DFT results

amorphous SiO2 with 4.1 OH per nm², C atom (in C12H34N4Zr; bonded to 3 H and C; 5.1 Å above the adsorbate-free surface's top heavy atom) of reacted Zr(NEtMe)4 (turned into C12H34N4Zr (with H2 from the slab, on O)), coverage 0.69 per nm²; HSE06 ΔSCF on r2SCAN+rVV10 geometries (remark: its lab check passed, but had no case like this; one small patch, and a learned potential made the glass; the surface is metastable, as it has a lower form; other products may be lower); C 1s core-level binding energy (CLBE, from the surface's pre-adsorption vacuum level, aligned to one measured peak): 291.42 eV